Calculations on the KSb0.5Nb0.5O3/SrHf0.25Zr0.75O3 interface grown on PrScO3(001) with a dielectric-dependent hybrid+SOC yield a valence band lineup (KSb0.5Nb0.5O3 measured from SrHf0.25Zr0.75O3) of 0.200 eV, a calculated energy gap of KSb0.5Nb0.5O3 of 4.169 eV and a calculated energy gap of SrHf0.25Zr0.75O3 of 6.002 eV.
Calculations on tetragonal PdS(110) on top of orthorhombic InBr(110) with r2SCAN+rVV10 yield an interfacial work of separation of 0.89 J m⁻², a minimum interfacial distance of 2.56 Å and an interfacial dipole shift of 1.30 eV.
With r2SCAN with HSE06 band edges, we obtain for the Bi/ZnO(000-1) interface (remark: this method failed its lab check) a Schottky barrier Φ_n of 0.66 eV and a Schottky barrier Φ_p of 1.84 eV.
With r2SCAN+rVV10 with HSE06 band edges, we obtain for a monoclinic Pt3Si(10-1)/cubic MgS(100) Schottky contact (remark: this method failed a lab check: a barrier's change between two metals on one substrate) a Schottky barrier Φ_n of 1.90 eV and a Schottky barrier Φ_p of 1.93 eV.
Calculations on the ZrO2(−111) (baddeleyite structure)/Rh(111) interface with r2SCAN+rVV10 yield a film–substrate separation of 1.59 Å.
With r2SCAN+rVV10 with HSE06 band edges, we obtain for cubic MgSe2(100) with a cubic CdTe(100) overlayer a valence band lineup (CdTe measured from MgSe2) of 0.37 eV and a conduction band lineup (CdTe measured from MgSe2) of -1.01 eV.
Calculations on Pm-3m ScRh3(100) on Cmcm BaPd(111) with r2SCAN+rVV10 yield an interfacial work of separation of 2.54 J m⁻², a minimum interfacial distance of 2.61 Å and a contact potential difference Φ(ScRh3) − Φ(BaPd) of 2.32 eV.
With DFT-r2SCAN, we obtain for Mo3Ir/a-HfO2 (remark: a learned potential made the glass) a vacuum WF of the gate electrode with the dielectric removed of 4.118 eV and an ideal work of separation with unrelaxed surfaces of 2.731 J m⁻².